First-principles data

a regular In-O bond near the interface of amorphous HfO2 on amorphous In3GaZn2O8, 2.3 Å into the amorphous In3GaZn2O8 from interface 1, total charge 0, reaction: among the atoms of In-O + HF, a step that breaks O-H and forms O-H by RPBE (remark: one path at one site in one model; a more direct path may be much lower; not checked against measurements) => forward activation energy 1.43 eV, reverse activation energy 1.09 eV
bcc Na, r2SCAN-optimized geometry by HSE06 + Boltzmann transport with a constant mean free path (remark: the same calculation in r2SCAN missed its lab check) => ordinary Hall coefficient R_0 in the weak-field limit at 295 K (negative for electron-like carriers) -2.35 ×10⁻¹⁰ m³/C
the gas-phase insertion HfF4 + SiCl2 → Hf(SiCl2F)F3 by ωB97X-D3(BJ) => separation in the product of the hafnium and fluorine atoms whose bond was cleaved 3.84 Å, residual Hf···F Mayer bond order in the product after cleavage of that bond 0.00, new Hf–Si bond length in the product 2.68 Å, MBO(Hf–Si) for the new bond in the product 0.77, new Si–F bond length in the product 1.59 Å, MBO(Si–F) for the new bond in the product 1.17
nitrogen incorporated in place of oxygen in an amorphous oxide of In, Ga and Zn in the atomic ratio 10:1:1, where the host O had bonds of 1.84 Å to Ga and 2.04 and 2.14 Å to In, Fermi level at the bottom of the conduction band, with respect to 1/2 N2 and 1/2 O2 by DFT (r2SCAN) (remark: a learned potential made the glass; not checked against measurements, and a related check on crystals missed; a single hole may be bound too weakly; one site in one model) => formation energy of the defect in the 0 charge state 4.67 eV
SiBCN (amorphous, 8 at% H, model formula Si28B24N54C8H10), one N2 molecule, guest in the most stable position of one cell, its centre 3.09 Å from the nearest atom of the empty glass, nearest guest–host pair N–H at 2.66 Å by r2SCAN+rVV10 (remark: not checked against measurements; the glass is a bond-switching model; bonds of the glass change; for the intact gas, which may also react with the glass; counted from a lower form of the glass) => solution energy (relative to the free gas, negative if bound) -0.33 eV, ZPE correction to the solution energy 0.03 eV
amorphous InGaZnO4 capped with amorphous Al2O3, O atom (bonded to 1 Ga at 1.82 Å, 1 Al at 1.82 Å and 1 In at 2.15 Å; 2.6 Å from the defect's centre; 0.2 Å into the amorphous Al2O3 from the interface) at an O vacancy with added N (charge -1; 2.6 Å into the amorphous Al2O3 from the interface) in a stack by HSE06 ΔSCF (remark: atoms' shifts narrowly missed their lab check; one small model of the interface; includes a wider rearrangement of the stack; the band offset between the layers probably has the wrong sign) => O 1s core-level shift with respect to the mean binding energy in the interior of a-InGaZnO4 without the defect 0.22 eV
one Si atom on free-standing graphene with a divacancy by rev-vdW-DF2 on r2SCAN+rVV10 geometries (remark: barely checked against measurements) => atomic binding energy at the strongest binding site (free-atom reference, exothermic positive) 7.57 eV
isolated neutral Ni–Tl diatomic system, lowest state found, E(AB) − E(A) − E(B) by scalar-relativistic ωB97M-V (remark: not checked against measurements) => interatomic potential energy U(r) at r = 0.35 Å 7991.8 eV, interatomic potential energy U(r) at r = 0.4 Å 5457.2 eV, interatomic potential energy U(r) at r = 0.45 Å 3856.1 eV, interatomic potential energy U(r) at r = 0.5 Å 2780.7 eV, interatomic potential energy U(r) at r = 0.6 Å 1472.8 eV, interatomic potential energy U(r) at r = 0.7 Å 815.9 eV